First-principles data

PBEsol on HSE06 geometries predicts that the (C_Si–Cr_i) defect complex in diamond cubic silicon [Fd-3m, No. 227] (charge 0, spin 2, about Cs symmetry, nucleus: Si with 1 C at 1.94 Å, 3 Si at 2.33 to 2.48 Å and 1 Cr at 2.56 Å, 2.56 Å from the atom with the most spin, mean of 2 alike) has a ∫(ρ↑ − ρ↓) dV over the atom's Voronoi cell of 0.052 electrons. r2SCAN on HSE06 geometries gives the F_C defect in zinc-blende silicon carbide (3C polytype, charge +2, spin 1/2, about C3v symmetry, nucleus: Si with 1 F at 1.82 Å and 3 C at 1.83 Å, 3.54 Å from the atom with the most spin) (remark: probably depends on the cell's size) a ∫(ρ↑ − ρ↓) dV over the atom's Voronoi cell of 0.035 electrons.